{"formula": "Chevrel-phase Mo6YS8", "sg": "R-3, rhombohedral", "xc": "r2SCAN", "highest phonon frequency [cm-1]": 436, "mean phonon frequency [cm-1]": 244, "Debye temperature of the mean phonon frequency [K]": 467, "widest phonon gap [cm-1]": 51, "zero point energy [meV/atom]": 45.3, "isochoric specific heat at 298 K [J/(g K)]": 0.357}
{"formula": "Y2MnO8As", "sg": "I-4m2, tetragonal", "xc": "r2SCAN+U", "highest phonon frequency [cm-1]": 934, "highest longitudinal phonon frequency at gamma [cm-1]": 924, "mean phonon frequency [cm-1]": 387, "Debye temperature of the mean phonon frequency [K]": 742, "widest phonon gap [cm-1]": 254, "zero point energy [meV/atom]": 71.9}
{"formula": "barium nitridoborate (Ba3B2N4)", "sg": "P2_12_12_1, orthorhombic", "xc": "r2SCAN", "highest phonon frequency [cm-1]": 1749, "highest longitudinal phonon frequency at gamma [cm-1]": 1749, "mean phonon frequency [cm-1]": 404, "Debye temperature of the mean phonon frequency [K]": 774, "widest phonon gap [cm-1]": 624, "zero point energy [meV/atom]": 75.0}
{"formula": "La7Mo7O30", "sg": "R-3", "xc": "r2SCAN+U", "highest phonon frequency [cm-1]": 877, "mean phonon frequency [cm-1]": 351, "Debye temperature of the mean phonon frequency [K]": 673, "widest phonon gap [cm-1]": 22, "zero point energy [meV/atom]": 65.3, "isochoric specific heat at 298 K [J/(g K)]": 0.397}
{"formula": "Ru3Cu2O8", "sg": "C2/m, monoclinic", "xc": "r2SCAN", "remark": "may be too low, without LO-TO splitting", "highest phonon frequency [cm-1]": 725}
{"formula": "Ag2CsI3", "sg": "Pnma, orthorhombic", "xc": "r2SCAN+rVV10", "highest phonon frequency [cm-1]": 149, "highest longitudinal phonon frequency at gamma [cm-1]": 149, "mean phonon frequency [cm-1]": 67, "Debye temperature of the mean phonon frequency [K]": 129, "widest phonon gap [cm-1]": 6, "zero point energy [meV/atom]": 12.5}
{"formula": "HgBeTe2", "sg": "Cm", "xc": "r2SCAN+rVV10", "highest phonon frequency [cm-1]": 467, "highest longitudinal phonon frequency at gamma [cm-1]": 461, "mean phonon frequency [cm-1]": 173, "Debye temperature of the mean phonon frequency [K]": 333, "widest phonon gap [cm-1]": 194, "zero point energy [meV/atom]": 32.3}
{"formula": "Fe2YSi2", "sg": "I4/mmm, tetragonal", "xc": "r2SCAN", "highest phonon frequency [cm-1]": 442, "mean phonon frequency [cm-1]": 240, "Debye temperature of the mean phonon frequency [K]": 460, "widest phonon gap [cm-1]": 53, "zero point energy [meV/atom]": 44.6, "isochoric specific heat at 298 K [J/(g K)]": 0.429}
{"formula": "Na5UO6", "sg": "C2/m", "xc": "r2SCAN", "remark": "may be too low, without LO-TO splitting", "highest phonon frequency [cm-1]": 655}
{"formula": "aluminum selenite (Al2(SeO3)3)", "sg": "P6_3/m, hexagonal", "xc": "r2SCAN", "highest phonon frequency [cm-1]": 995, "highest longitudinal phonon frequency at gamma [cm-1]": 995, "mean phonon frequency [cm-1]": 420, "Debye temperature of the mean phonon frequency [K]": 806, "widest phonon gap [cm-1]": 59, "zero point energy [meV/atom]": 78.1}
{"formula": "Sn3Gd8O8", "sg": "C2/m, monoclinic", "xc": "r2SCAN", "remark": "has imaginary modes; may be too low, without LO-TO splitting", "highest phonon frequency [cm-1]": 567}
{"formula": "VInZnF6", "sg": "C2, monoclinic", "xc": "r2SCAN+U", "highest phonon frequency [cm-1]": 569, "highest longitudinal phonon frequency at gamma [cm-1]": 566, "mean phonon frequency [cm-1]": 238, "Debye temperature of the mean phonon frequency [K]": 457, "widest phonon gap [cm-1]": 36, "zero point energy [meV/atom]": 44.3}